{"formula": "wurtzite aluminum nitride", "sg": "No. 186", "case": "Sc on the Al site complexed with Be on the Al site (Sc_Al–Be_Al), charge +1, spin 1, about C1 symmetry, nucleus: Al with 4 N at 1.87 to 1.90 Å, 1.89 Å from the atom with the most spin", "xc": "HSE06 hybrid DFT", "²⁷Al CQ [MHz]": 5.00, "quadrupolar asymmetry parameter ηQ": 0.30, "Voronoi spin population of the atom [electrons]": -0.002, "s-orbital spin population in the atom's PAW sphere [electrons]": -0.003, "p-orbital spin population in the atom's PAW sphere [electrons]": -0.005, "d-projected spin magnetization within the atom's PAW sphere [electrons]": 0.004}